crystal, system, theory, remark, result
hydrogen interstitial in low-density a-InGaZnO₄ with a density of 5.24 g cm⁻³, "E_F at CBM, ½H₂ as reference state, 168-atom structure no. 4", DD-PBE0, a learned potential made the glass; not checked against measurements, "site-minimum formation energy, charge +1 -0.44 eV; formation energy of the charge -1 defect at its most stable site, with only hydrides counted in the -1 state -0.12 eV; formation energy E_f at the most favorable site for OH with two neighboring trapped electrons at charge -1 -0.86 eV"
"V_O defect in amorphous In-Ga-Zn oxide, In/Ga/Zn = 1/1/2", "E_F at CBM, ½O₂ as reference state, 162-atom structure no. 4", DFT (r2SCAN), a learned potential made the glass; not checked against measurements, "site-minimum formation energy, charge +2 2.31 eV; site-minimum formation energy, charge 0 2.50 eV"
interstitial H in amorphous In-Ga oxide (In:Ga = 1:5), "180-atom sample no. 8, Fermi level at the conduction band minimum, against ½H2", HSE06 (relaxed in HSE06), a learned potential made the glass; not checked against measurements, "site-minimum formation energy, charge +1 -0.52 eV; formation energy of the charge -1 defect at its most stable site, with only hydrides counted in the -1 state 0.39 eV; formation energy E_f at the most favorable site for OH with two neighboring trapped electrons at charge -1 -0.31 eV"
oxygen vacancy (V_O) in a-Ga₂O₃, "mean over samples, E_F = E_CBM, vs. ½O₂", DD-PBE0, a learned potential made the glass; not checked against measurements, "site-minimum formation energy, charge +2 4.58 eV; site-minimum formation energy, charge 0 2.94 eV"
interstitial hydrogen in amorphous indium gallium zinc oxide (In:Ga:Zn = 3:2:1), "E_F at CBM, ½H₂ as reference state, 174-atom structure no. 5", hybrid DFT (HSE06), a learned potential made the glass; not checked against measurements; includes a lasting rearrangement of the glass, formation energy E_f at the most favorable site for OH with two neighboring trapped electrons at charge -1 0.15 eV
interstitial hydrogen in amorphous indium gallium zinc oxide (In:Ga:Zn = 1:3:2), "E_F at CBM, ½H₂ as reference state, 168-atom structure no. 5", hybrid DFT (HSE06), a learned potential made the glass; not checked against measurements; includes a lasting rearrangement of the glass, formation energy E_f at the most favorable site for OH with two neighboring trapped electrons at charge -1 0.33 eV
"V_O defect in amorphous In-Ga-Zn oxide, In/Ga/Zn = 5/1/3", "E_F at CBM, ½O₂ as reference state, 168-atom structure no. 3", DFT (r2SCAN), a learned potential made the glass; not checked against measurements, "site-minimum formation energy, charge +2 1.27 eV; site-minimum formation energy, charge 0 2.92 eV"
V_O in amorphous In-Ga-O (In:Ga = 3:1 at. ratio), "E_F at CBM, ½O₂ as reference state, 180-atom structure no. 1", HSE06 (relaxed in HSE06), a learned potential made the glass; not checked against measurements, "site-minimum formation energy, charge +2 1.55 eV"